Simulation summary

Calculations on Bi2NF3 in C2 (nonmagnetic calculation) with r2SCAN+rVV10 yield a V/N of 16.0 A^3/atom.

With DFT-r2SCAN, we obtain for LuZrSb in I4/mmm a V/N of 24.4 A^3/atom.